With hybrid DFT (HSE06), we obtain for hydrogen interstitial (H_i) in a-In-Hf-Zn-O with In:Hf:Zn = 3:1:2 (sample mean, EF at the conduction-band edge, referenced to ½H2) (remark: a learned potential made the glass; not checked against measurements) a formation energy of the energetically most favourable site, charge +1 of -0.88 eV and a most-stable-site formation energy (charge -1, only hydridic H counted at -1) of 0.39 eV.
With DFT (r2SCAN), we obtain for H_i in a-Ga-Zn-O (Ga:Zn = 1:5) (150-atom cell, configuration 2, Fermi energy at the conduction band edge, ½H2 reference) (remark: a learned potential made the glass; not checked against measurements) a formation energy of the energetically most favourable site, charge +1 of -1.44 eV.
Calculations on hydrogen interstitial (H_i) in a-In-Ga-Zn-O with In:Ga:Zn = 2:2:1 (168-atom cell, configuration 6, Fermi energy at the conduction band edge, ½H2 reference) with HISS (remark: a learned potential made the glass; not checked against measurements; includes a lasting rearrangement of the glass) yield a most-stable-site formation energy (charge -1, OH plus two adjacent trapped electrons) of -0.37 eV.
Calculations on hydrogen interstitial (H_i) in a-In-Sn-Zn-O with In:Sn:Zn = 4:1:1 (150-atom cell, configuration 2, Fermi energy at the conduction band edge, ½H2 reference) with DD-PBE0 (remark: a learned potential made the glass; not checked against measurements; includes a lasting rearrangement of the glass) yield a most-stable-site formation energy (charge -1, OH plus two adjacent trapped electrons) of 0.29 eV.
Calculations on H_i in a-In-Zn-O (In:Zn = 1:2) (156-atom cell, configuration 5, Fermi energy at the conduction band edge, ½H2 reference) with HISS (remark: a learned potential made the glass; not checked against measurements; includes a lasting rearrangement of the glass) yield a most-stable-site formation energy (charge -1, OH plus two adjacent trapped electrons) of -0.20 eV.